[MACE-MPA-0 (machine-learned potential)] HfTaO4 in R-3m: bulk modulus B = 281 GPa
[DFT (PBEsol)] trigonal In2CS in #156: bulk modulus B = 73 GPa